Computed values

Within GGA-PBEsol, the band of the symmetric Si-N stretch of N bonded to two C and Si (one mode per cell) at the reacting site after the step O-H* + SiMe2(NMe2)2 → O-SiMe(NMe2)2* + CH4 on α-cristobalite SiO2(101) with 4.9 single silanols per nm² (1.6 nm² cell) (remark: not checked against measurements; the product may have lower forms; less sure, as it couples to atoms that were held) is found to have an infrared intensity I⊥ (per cell, field perpendicular to the surface plane) of 0.3 km/mol. Within GGA-PBEsol, the band of the Mo-F stretch of F bonded to Mo (mixed with the bend of OH bonded to two Al; the higher in wavenumber of 2 such; one mode per cell) at the reacting site after the step O-H* + MoF6 → O-MoF5* + HF on hydroxylated α-Al2O3(0001) slab bearing 15.3 bridging OH per square nanometer of surface (1.4 nm² cell) (remark: not checked against measurements; the product may have lower forms) is found to have an infrared intensity I⊥ (per cell, field perpendicular to the surface plane) of 74 km/mol. Within GGA-PBEsol, the band of the rock of CH3 bonded to C (mixed with the C-C stretch of CH3 bonded to C; the 3rd highest in wavenumber of 4 such; 5 modes per cell) at the reacting site after the step Hf(NEtMe)4 → Hf(NEtMe)3* + NEtMe* on Si3N4(0001) (β phase, clean surface) (1.5 nm² cell) (remark: not checked against measurements; the product may have lower forms) is found to have an infrared intensity I⊥ (per cell, field perpendicular to the surface plane) of 9.0 km/mol. Within GGA-PBEsol, the band of the Si-Sn stretch of SnH3 bonded to Si (mixed with the motion of the slab's own bonds; one mode per cell) at the reacting site after the step SnH4(g) → SnH3* + H* (at the two atoms of one dimer (bare Si and bare Si)) on adsorbate-free Si(001)-(2x1) (2.4 nm² cell) (remark: not checked against measurements; the product may have lower forms; less sure, as it couples to atoms that were held; rough, from few k-points) is found to have an IR intensity per cell summed over both in-plane directions of 7.1 km/mol. Within GGA-PBEsol, the band of the symmetric Hf-O stretch of OH bonded to two Hf (mixed with the symmetric Hf-O stretch of O bonded to two Hf; skeletal bend at Hf bonded to two Cl and three O; one mode per cell) at the reacting site before the step (O)2HfCl2* + H2O → (O)2HfCl(OH)* + HCl (earlier: HfCl4 binds at O-H and loses Cl as HCl, then the grafted group loses Cl as HCl to another O-H) on OH-covered monoclinic HfO2(-111) (2.3 terminal OH nm⁻², 2.3 bridging OH nm⁻²) (1.3 nm² cell) (remark: not checked against measurements; less sure, as it couples to atoms that were held) is found to have an infrared intensity I⊥ (per cell, field perpendicular to the surface plane) of 11 km/mol. Within r2SCAN+rVV10, the band of the N-H stretch of hydrogen-bonded NH bonded to two Si (mixed with the O-H stretch of hydrogen-bonded OH bonded to Si; the higher in wavenumber of 2 such; one mode per cell) on NH2/OH/NH-terminated amorphous Si2N2O (1.7, 3.4 and 3.4 groups/nm², respectively) (1.2 nm² cell) (remark: not checked against measurements; one small patch, and a learned potential made the glass) is found to have an infrared intensity I⊥ (per cell, field perpendicular to the surface plane) of 3.4 km/mol. The band of the antisymmetric deformation of CH3 bonded to Si (6 modes per cell) at the reacting site after the step Ge-H* + SiMe3(NMe2) → Ge-SiMe3* + HNMe2 on H-passivated Ge(100)-2×1 surface made up of H–Ge–Ge–H dimers (1.3 nm² cell) was studied in r2SCAN+rVV10 (remark: not checked against measurements; this method's intensities are noisy on Si and Ge, and weak ones by twofold or more; the product may have lower forms), where its infrared intensity I⊥ (per cell, field perpendicular to the surface plane) equals 6.8 km/mol.